First-principles data

Calculations on the bismuth gallium oxide BiGaO3 in No. 8 with r2SCAN yield a formation energy per atom of -1.70 eV atom⁻¹.
With PBEsol, we obtain for Hg4Se4TeZn in No. 44 a K_0 of 51 GPa.
Calculations on Ga2NAs in P-4m2 (+1.5% shear strain between [110] and [001]) with r2SCAN yield an average nearest-neighbor distance ⟨d_NN⟩ of 2.162 Å, a min. Ga–1NN distance of 2.027 Å and a first-shell Ga bond distance (max.) of 2.368 Å.
Calculations on the Fe-Ga compound Fe3Ga in No. 71 (uniaxially strained by -1% along [010]) with PET-OMat-S (machine-learned potential) (remark: doubtful: it relaxed to a cell whose proportions differ from the given one's by over 8%) yield a lowest zone-center optical phonon frequency (negative if imaginary) of 159.7 cm^-1.